InAl3As2Sb2 (P-4m2), neutral As-on-Al antisite (next to 2 As and 2 Sb), 32-atom cell, from the pure elements; DFT (PBEsol); formation enthalpy 1.7 eV
NbMo4 (I4/m), (100) surface, 10.6 Å film; HISS (remark: doubtful: it includes the strain energy of another functional's geometry); γ_surf 3.7 J/m^2
La2Cr2CSi2 (I4/mmm); optB86b-vdW; electronic DOS in a window of about ±0.4 eV centered on the Fermi energy 0.932 states/eV per atom
CoCu3Al (I4mm); SevenNet-0 (machine-learned potential) (remark: doubtful: it relaxed to a cell whose proportions differ from the given one's by over 8%); Voigt–Reuss–Hill shear modulus 42.84 GPa; polycrystalline Young's modulus (Hill) 117.2 GPa; elastic tensor component C11 208.7 GPa; elastic tensor component C12 102.7 GPa; elastic tensor component C13 134.7 GPa; elastic tensor component C33 170.8 GPa
ZrTi4NbN6 (P2/m), neutral Ti vacancy (site 2 of 2), 24-atom cell, from the pure elements; rSCAN (remark: doubtful: it includes the strain energy of another functional's geometry); formation enthalpy 2.7 eV
NiCu3 (I4/mmm), (100) slab, 5.3 Å film; r2SCAN meta-GGA; γ_surf 2.0 J/m^2
Nb6Mn5Ru (Immm), (001) slab, 19.4 Å film; DFT-LDA; electronic DOS in a window of about ±0.2 eV centered on the Fermi energy 0.599 states/eV per atom
W4Mo3 (C2/m), (001) slab, 5.2 Å film; HSE06 hybrid DFT; theoretical band gap 0.0 eV